Computed values

formula & space group & system & method & formation energy E_f [eV] \\
\hline
K5AgO2Cl2 & #65 & neutral V_K (13-fold site), 30-atom supercell, referenced to the pure elements & GGA-PBEsol & 2.36 \\